5-layer stack of WS2 in AbA CaC AbA BcB CaC stacking, sites lettered from the bottom, anions in capitals by r²SCAN+rVV10 => a (constrained to the monolayer lattice constant a_ML) 3.173 angstrom, potential step ΔV (upper minus lower vacuum) -110.4 mV, vertical 2D polarization (up is positive) -0.978 pC/m
5-layer MoS₂ film in the AbA/BcB/CaC/AbA/BcB configuration, sites lettered from the bottom, anions in capitals by DFT-LDA (remark: not checked against measurements) => a (constrained to the monolayer lattice constant a_ML) 3.120 angstrom, potential step ΔV (upper minus lower vacuum) -333.2 mV, vertical 2D polarization (up is positive) -2.950 pC/m